Relaxed structures from a DFT study of the reaction Si2H6* + Cl* → SiH3SiH2* + HCl* on Si-terminated tetragonal MoSi2(112) precovered with 8.1 Cl per nm²

They can include metastable forms and reference structures, such as a clean host or a free molecule. Learned potentials proposed many of the starting structures, and made any amorphous part.

A slab (Cl10Mo24Si60), relaxed in rev-vdW-DF2 with the first 48 atoms held:
94
Lattice="12.8556 0 0 -3.222 9.6417 0 0 0 27.5" pbc="T T F"
Si 3.178 3.18 6
Si 9.606 3.18 6
Si -0.039 6.394 6
Si 6.389 6.394 6
Si 3.172 9.608 6
Si 9.6 9.608 6
Si 5.609 2.397 6.673
Si 12.036 2.397 6.673
Si 2.392 5.611 6.673
Si 8.82 5.611 6.673
Si -0.825 8.825 6.673
Si 5.603 8.825 6.673
Mo 1.581 1.583 7.321
Mo 8.009 1.583 7.321
Mo 4.793 4.797 7.321
Mo 11.22 4.797 7.321
Mo 1.576 8.011 7.321
Mo 8.004 8.011 7.321
Si 3.982 0.769 7.968
Si 10.41 0.769 7.968
Si 0.765 3.983 7.968
Si 7.193 3.983 7.968
Si 3.977 7.197 7.968
Si 10.404 7.197 7.968
Si 3.196 3.199 8.641
Si 9.624 3.199 8.641
Si -0.02 6.413 8.641
Si 6.407 6.413 8.641
Si 3.191 9.627 8.641
Si 9.619 9.627 8.641
Mo 5.597 2.385 9.289
Mo 12.024 2.385 9.289
Mo 2.38 5.599 9.289
Mo 8.808 5.599 9.289
Mo -0.836 8.813 9.289
Mo 5.591 8.813 9.289
Si 1.57 1.571 9.937
Si 7.997 1.571 9.937
Si 4.781 4.785 9.937
Si 11.209 4.785 9.937
Si 1.564 7.999 9.937
Si 7.992 7.999 9.937
Si 4 0.787 10.609
Si 10.428 0.787 10.609
Si 0.784 4.001 10.609
Si 7.212 4.001 10.609
Si 3.995 7.215 10.609
Si 10.423 7.215 10.609
Mo 3.183 9.631 11.215
Mo 3.192 3.186 11.275
Mo 9.62 3.197 11.267
Mo -0.017 6.408 11.269
Mo 6.405 6.392 11.273
Mo 9.592 9.604 11.275
Si 5.606 2.365 11.88
Si 2.382 5.615 11.899
Si 8.747 5.667 11.884
Si -0.825 8.822 11.855
Si 5.601 8.845 11.891
Si 12.039 2.338 11.954
Si 8.026 1.604 12.441
Si -1.482 4.816 12.486
Si 1.579 1.575 12.628
Si 4.843 4.823 12.625
Si 1.642 8.03 12.64
Si 8.018 8.03 12.774
Mo 4.033 0.8 13.147
Mo 4.004 7.255 13.092
Mo 0.813 3.999 13.232
Mo -2.382 7.181 13.172
Mo 10.332 0.863 13.282
Mo 7.241 3.909 13.264
Si 3.272 3.151 13.901
Si 0.067 6.319 13.905
Si 6.299 6.752 13.853
Si -2.816 9.529 13.851
Si 9.538 4.778 13.987
Si -0.373 8.607 14.335
Si 11.374 3.151 14.374
Si 2.9 9.323 14.417
Si 5.725 2.202 14.495
Si 2.972 5.487 14.491
Si 5.343 9.039 14.527
Si 8.793 2.377 14.645
Cl 11.765 0.251 15.383
Cl 1.643 2.791 15.431
Cl 6.683 5.27 15.389
Cl 9.795 6.35 15.556
Cl 11.662 3.465 16.448
Cl 2.263 8.824 16.377
Cl 5.262 2.522 16.515
Cl 2.975 5.542 16.569
Cl 5.687 8.6 16.559
Cl 8.584 2.357 16.705
